At the r2SCAN+rVV10 level, the etch step (*Ge)2(*GeH)GeH + NH3(g) → (*Ge)2GeH(NH2) + *GeH2 (NH3 breaking the Ge-Ge dimer bond) on (2×1) Ge(100) with one hydrogen atom chemisorbed on each atom of the surface dimers (1.28 nm² surface cell) shows a d(Ge–N) of the new bond in the product of 1.86 Å and a d(Ge–H) of the new bond in the product of 1.53 Å.
According to rev-vdW-DF2, a parallel bilayer of Bi2Se3 on InSe in AbbA BcAbC stacking (site order bottom to top, uppercase = anion, coherently strained layers) (remark: not checked against measurements) has an absolute VBM position (referenced to the vacuum above) of -5.815 eV and an E_CBM w.r.t. the vacuum above the top surface of -5.109 eV.
At the r2SCAN+rVV10 level, one Bi atom on free-standing monolayer h-BN with a divacancy (at the transition state for passing through) shows an atom-to-midplane distance of the sheet of 0.00 Å, a Bader partial charge of bismuth of 0.83 e, a Hirshfeld moment on Bi of 0.46 Bohr magnetons, a total magnetic moment of 1 Bohr magnetons, a minimum Bi–N distance of 2.13 Å and a minimum Bi–B distance of 2.17 Å.
According to r2SCAN+rVV10, Co(MeCp)2 adsorbed on bare Cu(111) (coverage 1.14 per nm², intact) has a surface deformation energy of 0.00 eV, a distortion energy of the adsorbate, E_dist,ads of 0.14 eV, an adsorbate-surface interaction energy relative to the deformed fragments of -1.39 eV and a nonlocal correlation contribution to the adsorption energy (dispersion) of -0.61 eV.